DFT results

crystal  symmetry  system  functional  remark  result
Ba4TeI4  C2/m  (110) surface, 9.2 Å film  PBEsol  -  calculated smallest direct gap 0.175 eV
Ag5SSe2  Imm2  -  PBEsol  -  lattice constant a 4.378 Å; lattice constant b 12.39 Å; lattice constant c 6.105 Å; density 7.312 g/cm³; mean distance to the nearest neighbour 2.583 Å; shortest distance between two atoms 2.463 Å
InKO8W2  P-3m1  neutral H_i center, pure-element reservoirs, 36-atom supercell  r²SCAN  doubtful: the cell isn't fully relaxed  formation energy 1.6 eV
NZr3  R-3c  (11-20)-oriented surface, film 14.0 angstroms in thickness  r2SCAN+D3(BJ)-ATM  -  surface energy 2.5 J/m²
MgIrGe  P4/nmm  -  PBEsol  -  bulk modulus 117 GPa
ordered In0.6Ga0.4As0.2Sb0.8  Imm2  -  HSE06  -  calculated smallest direct gap 0.240 eV
Ba8La  I4/mmm  neutral Ba vacancy (next to 10 Ba and 2 La), 27-atom cell  PBEsol  -  density of states within about 0.4 eV of the Fermi level 1.801 states/eV per atom
Cd3CsLiO4  Cm  (010)-oriented surface, film 7.5 angstroms in thickness  HSE06  -  calculated smallest direct gap 2.428 eV
Zr3S3Se2Te  P3m1  Sb substituting for Zr (next to 6 S), 1 in 12  HSE06+D3(BJ)  -  substitution energy 4.8 eV
Cl3CuFr  C2/c  -  r2SCAN+rVV10  -  largest spin moment on one atom 0.582 μB
IrOTi3  I4/mcm  neutral H_i center, pure-element reservoirs, 30-atom supercell  r²SCAN  -  formation energy 0.0 eV
A15 Cr3Ge  -  Cd_Cr center, on 1 of 24 sublattice sites  PBEsol  -  lattice constant a 4.567 Å; mean distance from the doped site to its 14 nearest neighbours 2.718 Å; change in volume per atom 2.557 %
RbMnSe2  I-4m2  (100) surface, 3.9 Å film  vdW-DF-cx  -  density of states within about 0.2 eV of the Fermi level 0.270 states/eV per atom; spin polarisation near the Fermi level 99.98 %; largest spin moment on one atom 3.758 μB
CoMoRuTi3  P4mm  neutral Co_Ru center, pure-element reservoirs, 24-atom supercell  HSE06  doubtful: it includes the strain energy of another functional's geometry  formation energy 1.7 eV
Ag4CuIn3  P3m1  neutral V_In center (site 2 of 3), supercell of 32 atoms  HSE06  doubtful  density of states within about 0.4 eV of the Fermi level 0.226 states/eV per atom
Au2Hg2Y2Zn  Cm  -  r²SCAN  -  density 11.41 g/cm³; mean distance to the nearest neighbour 2.752 Å; lattice constant a 10.06 Å; lattice constant b 4.564 Å; lattice constant c 6.877 Å; β of the conventional cell 106.8 °